Calculated properties

According to r2SCAN, ordered TiSi$_{0.25}$Ge$_{0.75}$ in Cm, monoclinic (in the Sn$_4$SiGe$_3$ lattice) has a density of states within about 0.2 eV of the Fermi energy of 0.675 states/eV per atom, a spin polarization near E$_F$ of 37.90 % and a maximum atom-resolved spin moment of 0.988 μ_B.